compound; symmetry; case; method; remark; result
bare Co(0001) surface; -; ordered monolayer of the carboxylic acid C12H24O2 (R-COOH → RCOO* + ½ H2, R = undecyl), 5.44 molecules per nm², 2 per cell; BEEF-vdW on rev-vdW-DF2 geometries; "not checked against measurements; uncertain by about 0.2 μB"; adsorbate-induced shift in the spin moment of the FM slab 0.0 μB per molecule
gas-phase reaction WHF5 → WF5 + H; -; -; ωB97M(2)//PBE0-D3(BJ); not checked against measurements; DH_298 (bond dissociation enthalpy) 203.4 kJ/mol
reaction Mo(N(CH3)2)4* → Mo(N(CH3)2)3* + N(CH3)2* on Mo(110) precovered with 3.4 N(CH3)2 per nm²; -; 1.75 nm² cell; optB88-vdW//rev-vdW-DF2; the same calculation in rev-vdW-DF2 missed its lab check on clean surfaces' barriers; "forward barrier E_a,fwd, referenced to the adsorbed reactant 0.37 eV; transition-state energy relative to the gas-phase reactant -0.55 eV; coverage-induced shift of the transition-state energy from its clean-surface value, both relative to the gas phase 3.39 eV"
the 180° domain wall on (21-30) in wurtzite CuBr; -; an IDB* with a kink every 2½ cells, whose step moves those kinks; r²SCAN+rVV10; -; "mean Cu bond length inside a domain 2.432 Å; avg. Cu bond length, DW region 2.463 Å; mean bond length l_av of Cu at the top of the barrier to domain-wall motion 2.465 Å"
InGaZnO4; P2/m; antisite Zn on the Ga sublattice next to H in an interstitial position (Zn(Ga)–H(i)), with its cations ordered, net spin 1 μB at charge +1 and 0 μB at charge 0; HSE06 hybrid DFT; such values missed their lab check; "effective phonon energy at charge +1, +1/0 configuration coordinate 22 meV; reorganisation energy λ for q = 0, starting at the q = +1 equilibrium geometry 1.04 eV; Huang–Rhys factor on the q = 0 potential energy surface, starting from the q = +1 structure 30; effective phonon energy at charge 0, +1/0 configuration coordinate 30 meV; 0 K emission peak width (FWHM) for capture of a CBM electron by the +1 charge state 0.50 eV"
reaction HCl + GeF(OH)2(OSiH3) → SiH3(OH) + GeFCl(OH)2 in aqueous solution; -; undissociated molecules at 1 mol/L in pure water, no explicit solvent; ωB97M-V/C-PCM//B3LYP-D4; checked against only a few measurements; free-energy change ΔG from reactants to products at 25 °C -18.5 kJ/mol
AlAs; -; substitutional Sn on the Al site (Sn(Al)), in the growth that favours it most, with chemical potentials relative to the elements of -0.14 eV for Sn and -1.24 eV for Al; r²SCAN with HSE06 band edges; not checked against measurements; "defect formation energy ΔH_D,q (q = +1, E_F = E_V) -0.89 eV; defect formation energy ΔH_D,q (q = -1, E_F = E_V) 3.39 eV; formation energy ΔE_f with the Fermi level at the center of the bandgap 0.16 eV"
KNi2In9; P6/mmm; r2SCAN structure; r²SCAN + spin-orbit coupling + Boltzmann transport with a constant mean free path; "the same calculation in r2SCAN missed its lab check; a component's sign depends on the scattering that is assumed"; "ordinary R_H at 295 K (H ∥ a, low-field limit, negative if electron-like) 1.32 ×10⁻¹⁰ m³/C; normal Hall coefficient at 295 K in a weak magnetic field parallel to c (negative for n-type conduction) -0.906 ×10⁻¹⁰ m³/C; ordinary Hall coefficient R_0 in the weak-field limit at 295 K, averaged over directions (negative for electron-like carriers) 0.577 ×10⁻¹⁰ m³/C"